Within PET-OMAD-S (machine-learned potential), Hg3AsI3 (Pm) is found to have a lowest ω_opt(Γ) (< 0 if imaginary) of 18.23 1/cm.